Simulation summary

At the DFT-r2SCAN level, an H on metal at an O vacancy holding one H (charge +1) in amorphous oxide of Ga and Zn in the atomic ratio 2:1 (remark: such values missed their lab check, which had only other elements; a learned potential made the glass; some sites include a lasting rearrangement of the glass) shows a site-averaged ²H NMR quadrupolar coupling magnitude C_Q (6 sites) of 0.073 MHz, an unsigned quadrupolar coupling C_Q of the ²H nucleus, lowest value among 6 sites of 0.053 MHz, a maximum magnitude of the ²H quadrupolar coupling constant C_Q over 6 sites of 0.095 MHz and a 1σ variation over 6 sites in the unsigned ²H NMR quadrupolar coupling C_Q of 0.014 MHz.
According to DFT-r2SCAN, an O atom (bonded to 2 Ga and 1 Zn; 3.43 Å from the defect) at interstitial H (charge -1; as a hydroxyl; nearest metals Ga at 2.2 Å, Ga at 2.4 Å, Zn at 2.4 Å, Zn at 2.6 Å and Zn at 2.7 Å) in amorphous oxide of Ga and Zn in the atomic ratio 1:1 (remark: such values missed their lab check; a learned potential made the glass; metals trap two of the electrons, and in HSE06 such forms are almost never as stable as charge +1; includes a lasting rearrangement of the glass) has a NQCC C_Q for ¹⁷O of 5.46 MHz and an asymmetry η$_Q$ of the quadrupole coupling tensor of 0.70.
At the CCSD(T)//ωB97X-D3(BJ) level, the gas-phase dissociative ionization e⁻ + ZnMe(OSiH3) → ZnMe + SiH3O⁺ (rearranged) + 2 e⁻ (remark: not checked against measurements) shows a thermodynamic energy threshold E$_{thr}$ at 0 K of 11.05 eV.
According to DFT-r2SCAN, a Zn atom (bonded to 4 O; 2.42 Å from the defect) (the lower in shift of 2 such) at interstitial H (charge +1; as a hydroxyl; nearest metals In at 2.3 Å, Zn at 2.4 Å, Zn at 2.4 Å, Ga at 2.7 Å and In at 2.8 Å) in amorphous InGaZnO$_4$ generated with a cooling rate of 3 K/ps (remark: not checked against measurements; a learned potential made the glass; includes a lasting rearrangement of the glass; without the cell's charged background, about 0.2 eV higher per unit of positive charge; with the core hole its sign may differ) has an initial-state contribution to the Zn 1s binding energy shift from the average over Zn atoms in the defect-free film of -0.32 eV and a Zn 1s binding energy shift in the initial-state approximation, relative to the same atom without the defect of 0.27 eV.
According to binary-encounter-Bethe (BEB) theory on Hartree-Fock orbitals with an ωB97M-V threshold, gaseous Ag(Me-amd) (name: (N,N'-dimethylacetamidinato)silver) (remark: not checked against measurements; Hartree-Fock's electronic state may differ from DFT's) has a total electron-impact ionization cross section Q$_{ion}$(50 eV) of 19.1 Å², a total electron-impact ionization cross section Q$_{ion}$(70 eV) of 20.4 Å², a total electron-impact ionization cross section Q$_{ion}$(100 eV) of 20.1 Å², a total electron-impact ionization cross section Q$_{ion}$(200 eV) of 16.3 Å², a total electron-impact ionization cross section Q$_{ion}$(500 eV) of 9.82 Å² and a total electron-impact ionization cross section Q$_{ion}$(1000 eV) of 6.02 Å².
At the HSE06-D3//r2SCAN+rVV10 level, GeH$_4$/a-SiO$_2$ (dried surface, strained exposed Si, 1.4 free OH nm⁻²) (molecularly adsorbed at 0.69 per nm²) (remark: the same calculation in r2SCAN+rVV10 missed its lab check; one small patch, and a learned potential made the glass; the surface is metastable, as it has a lower form) shows an adsorption energy (negative if bound) of -0.41 eV.
At the HSE06 on r2SCAN geometries level, an O atom (bonded to 2 In and 1 Zn; 2.72 Å from the defect) at interstitial H (charge -1; as a hydroxyl; nearest metals Zn at 2.3 Å, In at 2.5 Å, Zn at 2.5 Å, In at 2.6 Å and Ga at 2.7 Å) in amorphous 2:1:2 indium-gallium-zinc oxide (remark: such values missed their lab check; a learned potential made the glass; it may ionize in a larger cell; metals trap two of the electrons, and in HSE06 such forms are almost never as stable as charge +1; includes a lasting rearrangement of the glass) shows a NQCC C_Q for ¹⁷O of 5.32 MHz.
According to r2SCAN+rVV10, the reaction Si-Si + HF → Si-F + H-Si of one molecule with one Si-Si bond in amorphous hydrogenated silicon carbide (a-SiC:H) containing 42 at.% hydrogen (Si$_{40}$C$_{44}$H$_{60}$ model) (at one 2.47 Å bond picked for a low transition state, with the attacked Si bonded to 3 C and 1 Si, and the leaving Si to 3 C and 1 Si at angles of 101°, 110° and 119° to the bond, at the transition state) (remark: the glass is a bond-switching model; other bonds change too) has an attacked-Si Bader charge of 2.56 e, a net Bader charge on the departing Si of 2.39 e, a Bader charge on the F atom of the molecule of -0.74 e and a Bader effective charge of the H atom that undergoes transfer of -0.35 e.